First-principles data

Au1 Gd2 Ge1 (Amm2, #38)
functional: DFT-r2SCAN
electric field gradient V$_{zz}$ at Ge: -5.51 ×10²¹ V/m²
η$_{Q}$(Ge): 0.26
Ge quadrupolar coupling magnitude: 26.1 MHz
highest NQR transition frequency for Ge: 4.33 MHz

Cu2 Ga5 Y1 (Immm, #71)
functional: DFT-r2SCAN
electric field gradient V$_{zz}$ at Y: 3.91 ×10²¹ V/m²
η$_{Q}$(Y): 0.63
electric field gradient V$_{zz}$ at Cu: 1.06 ×10²¹ V/m²
η$_{Q}$(Cu): 0.39
Cu quadrupolar coupling magnitude: 5.61 MHz
highest NQR transition frequency for Cu: 2.87 MHz

Fe14 Ge1 Mn1 (Cmmm, #65)
functional: DFT-r2SCAN
electric field gradient V$_{zz}$ at Mn: 4.50 ×10²¹ V/m²
η$_{Q}$(Mn): 0.18
Mn quadrupolar coupling magnitude: 35.9 MHz
highest NQR transition frequency for Mn: 10.7 MHz
electric field gradient V$_{zz}$ at Ge: 1.70 ×10²¹ V/m²
η$_{Q}$(Ge): 0.10

NbPd2Au6 (C2/m)
functional: DFT-r2SCAN
electric field gradient V$_{zz}$ at Nb: -3.27 ×10²¹ V/m²
η$_{Q}$(Nb): 0.36
Nb quadrupolar coupling magnitude: 25.3 MHz
highest NQR transition frequency for Nb: 4.17 MHz
electric field gradient V$_{zz}$ at Pd: -4.68 ×10²¹ V/m²
η$_{Q}$(Pd): 0.55

Al1 La2 Te1 (Cmcm, #63)
functional: r²SCAN+rVV10
electric field gradient V$_{zz}$ at Al: -1.26 ×10²¹ V/m²
η$_{Q}$(Al): 0.72
Al quadrupolar coupling magnitude: 4.48 MHz
highest NQR transition frequency for Al: 1.24 MHz
electric field gradient V$_{zz}$ at Te: -2.94 ×10²¹ V/m²
η$_{Q}$(Te): 0.57

SrPtSi3 (I4mm)
functional: DFT-r2SCAN
electric field gradient V$_{zz}$ at Sr: 2.47 ×10²¹ V/m²
η$_{Q}$(Sr): 0.00
Sr quadrupolar coupling magnitude: 18.2 MHz
highest NQR transition frequency for Sr: 3.03 MHz

Ca$_{2}$B$_{5}$O$_{9}$Cl·H$_{2}$O (Cc, #9)
functional: DFT-r2SCAN
electric field gradient V$_{zz}$ at Cl: 2.47 ×10²¹ V/m²
η$_{Q}$(Cl): 0.76
Cl quadrupolar coupling magnitude: 4.88 MHz
highest NQR transition frequency for Cl: 2.66 MHz

Cd3 Sc1 (P6$_{3}$/mmc, #194)
functional: DFT-r2SCAN
electric field gradient V$_{zz}$ at Sc: 1.25 ×10²¹ V/m²
η$_{Q}$(Sc): 0.00
Sc quadrupolar coupling magnitude: 6.64 MHz
highest NQR transition frequency for Sc: 1.42 MHz
electric field gradient V$_{zz}$ at Cd: 5.42 ×10²¹ V/m²
η$_{Q}$(Cd): 0.96

vanadium monoselenide (P6$_{3}$/mmc, #194)
functional: DFT-r2SCAN
electric field gradient V$_{zz}$ at V: -1.09 ×10²¹ V/m²
η$_{Q}$(V): 0.16
V quadrupolar coupling magnitude: 1.37 MHz
highest NQR transition frequency for V: 0.293 MHz
electric field gradient V$_{zz}$ at Se: 2.31 ×10²¹ V/m²
η$_{Q}$(Se): 0.57

Cl4 F2 Ta1 Tl2 (C2/m, #12)
functional: r²SCAN+rVV10
electric field gradient V$_{zz}$ at Tl: -3.88 ×10²¹ V/m²
η$_{Q}$(Tl): 0.10
electric field gradient V$_{zz}$ at Ta: -22.3 ×10²¹ V/m²
η$_{Q}$(Ta): 0.03
Ta quadrupolar coupling magnitude: 1706 MHz
highest NQR transition frequency for Ta: 366 MHz

PtGe13Si17P (P1)
functional: DFT-r2SCAN
electric field gradient V$_{zz}$ at P: -5.53 ×10²¹ V/m²
η$_{Q}$(P): 0.09

Rh6 Ti5 Zn1 (Immm, #71)
functional: DFT-r2SCAN
electric field gradient V$_{zz}$ at Zn: 0.17 ×10²¹ V/m²
η$_{Q}$(Zn): 0.27
Zn quadrupolar coupling magnitude: 0.496 MHz
highest NQR transition frequency for Zn: 0.147 MHz